nickel monosilicide (NiSi) [Pnma], free-standing 2.34 nm thick (010) film, 14 monolayers by r²SCAN (remark: this method missed its lab check on elements' work functions) => work function 4.86 eV
elemental tantalum (Ta) [Im-3m], free-standing 3.04 nm thick (110) film, 13 monolayers by r²SCAN (remark: this method missed its lab check on elements' work functions) => work function 4.84 eV
Ru (0001), bare, inhibitor layer of butylsilane (bound by SiH3(nBu) → SiC4H10* + H2), 1.57 nm² periodic slab, molecular surface concentration 0.6 nm⁻² by r2SCAN+rVV10 (remark: some protons have moved) => work function 4.63 eV
C$_6$H$_6$ adlayer on the Si-terminated C54 TiSi$_2$(111) surface, periodic surface cell of 1.36 square nanometres by rev-vdW-DF2 => work function (2.9 per nm²) 4.37 eV, mean Bader charge per adsorbate (2.9 per nm²) -0.03 e